compound, functional, remark, log10 of the high-pressure-limit rate constant (cm³ molecule⁻¹ s⁻¹) at 100 °C, log10 of the high-pressure-limit rate constant (cm³ molecule⁻¹ s⁻¹) at 200 °C, log10 of the high-pressure-limit rate constant (cm³ molecule⁻¹ s⁻¹) at 300 °C, log10 of the high-pressure-limit rate constant (cm³ molecule⁻¹ s⁻¹) at 400 °C
SiHI(CH3)2 + HI → SiHI2CH3 + CH4 (gas-phase protonolysis), transition-state theory with Eckart tunneling on CCSD(T)//ωB97X-D3(BJ), "the same calculation in ωB97M-V missed its lab check on rates; its basis overbinds saddles with such heavy atoms, so the barrier is probably too low", -36.7, -31.8, -28.6, -26.3
gas-phase protolysis ScCp2Cl + HI → ScCpClI + CpH, transition-state theory with Eckart tunneling on r2SCAN-D4//ωB97X-D3(BJ), the same calculation in ωB97M-V missed its lab check on rates, -13.2, -13.4, -13.5, -13.6
vapor-phase conversion of W(CO)5 into WHF(CO)5 via HF oxidative addition, transition-state theory with Eckart tunneling on r2SCAN-D4//ωB97X-D3(BJ), the same calculation in ωB97M-V missed its lab check on rates; may be far slower at low pressure, -18.7, -17.4, -16.5, -15.9
metathesis reaction Ti(CH3)Cl3 + AlH(CH3)2 → TiHCl3 + Al(CH3)3 in the gas phase, transition-state theory with Eckart tunneling on r2SCAN-D4//ωB97X-D3(BJ), "not checked against measurements; overstated, as the saddle lies below the reactants", -14.8, -14.9, -15.0, -15.1
the gas-phase ligand exchange SiH2(OCH3)2 + BH3 → SiH3OCH3 + BH2OCH3, transition-state theory with Eckart tunneling on CCSD(T)//ωB97X-D3(BJ), "not checked against measurements; overstated, as the saddle lies below the reactants", -13.9, -13.9, -13.8, -13.8
Ta(CH3)3Cl2 + CH3SH → Ta(CH3S)(CH3)3Cl + HCl (gas-phase protonolysis), transition-state theory with Eckart tunneling on ωB97M-V//ωB97X-D3(BJ), this method missed its lab check on rates, -25.7, -23.3, -21.6, -20.4
TiFI3 + HF → TiF2I2 + HI (gas-phase protonolysis), transition-state theory with Eckart tunneling on PW6B95-D3(BJ)//ωB97X-D3(BJ), the same calculation in ωB97M-V missed its lab check on rates, -17.6, -16.5, -15.8, -15.2
formation of Mo(OH)(SH)Cl4 from MoOCl4 and H2S via gas-phase addition, transition-state theory with Eckart tunneling on PW6B95-D3(BJ)//ωB97X-D3(BJ), not checked against measurements; may be far slower at low pressure, -30.4, -26.9, -24.5, -22.8